Calculated properties

compound, space group, theory, result
InS2H, P2_1/m, r2SCAN, net magnetization 0.00 μB per atom
NbS2Cl2, C2/m, r2SCAN, averaged effective mass of the heavier carrier type (electron or hole) 3.12 m0
cesium copper telluride (CsCu3Te2), P-3m1, r2SCAN+rVV10, formation energy from the elements -0.28 eV/atom
Ag3P2Te, P2_1/c, r2SCAN, computed E_g 0.20 eV